{"compound": "reaction MoO2I2(g) + H2O(g) → Mo(s) + 3/2 O2(g) + 2 HI(g)", "method": "CCSD(T) with measured sublimation enthalpies", "reaction enthalpy at 298 K [eV]": 7.11}
{"compound": "the reaction Ru(CH3)Cp(CO)2(g) + 8 O2(g) → Ru(s) + 6 CO2(g) + 2 CO(g) + 4 H2O(g)", "method": "ωB97M-V with measured sublimation enthalpies", "remark": "this method missed its lab check", "reaction enthalpy at 298 K [eV]": -34.35}